DFT results

r2SCAN+rVV10 gives monoclinic Ba₂Y₃Se₆ (C2/m) a Ba-5d N(EF) per eV per Ba atom of 0.41, an Y-4d N(EF) per eV per Y atom of 0.58 and a Se-4p N(EF) per eV per Se atom of 0.037.
r²SCAN gives orthorhombic RbBF₄ (Pnma) a Pugh's ductility index (B/G) of 2.82, a longitudinal sound velocity vL of 3.07 km s⁻¹, a transverse sound velocity of 1.51 km s⁻¹, an average elastic wave velocity vm of 1.69 km s⁻¹, a T_Debye of 204 K and a minimum lattice thermal conductivity of 0.55 W/mK.
r2SCAN+rVV10 gives monoclinic RbKWS₄ (P2₁/m) an average net Bader charge per Rb atom of 0.85 e, an average net Bader charge per K atom of 0.83 e, an average net Bader charge per W atom of 1.81 e and an average net Bader charge per S atom of -0.87 e.
r²SCAN predicts that tetragonal Ta₅VPt₂ (P4̄m2) has an enthalpy of formation of -0.46 eV per atom.